{"compound": "gas-phase reaction ZrH → Zr + H", "method": "PBE0-D3(BJ)", "remark": "spin-orbit coupling is treated only roughly; a ground state's spin is unsure", "d_reactant(Zr-H), leaving ligand [Å]": 1.859, "total bond order to the leaving ligand (Wiberg-Mayer analysis)": 0.90, "relaxed force constant of the bond that breaks [N/m]": 148, "Bader charge of the leaving ligand in the reactant [e]": -0.57, "De to unrelaxed fragments [kJ/mol]": 283}
{"compound": "gas-phase reaction ZrH(OMe)3 → Zr(OMe)3 + H", "method": "PBE0-D3(BJ)", "d_reactant(Zr-H), leaving ligand [Å]": 1.874, "total bond order to the leaving ligand (Wiberg-Mayer analysis)": 0.83, "relaxed force constant of the bond that breaks [N/m]": 151, "Bader charge of the leaving ligand in the reactant [e]": -0.58, "De to unrelaxed fragments [kJ/mol]": 323}